Calculated properties

gas-phase reaction HfCl3(OiPr) → HfCl3(OH) + propene by ωB97M-V//PBE0-D3(BJ) (remark: not checked against measurements) -> ΔH‡_298K for a single step 233.8 kJ/mol, Gibbs free energy of activation at 298 K and 1 bar (one step) 233 kJ/mol, Gibbs free energy of activation at 500 K and 1 bar (one step) 232 kJ/mol, Gibbs free energy of activation at 700 K and 1 bar (one step) 231 kJ/mol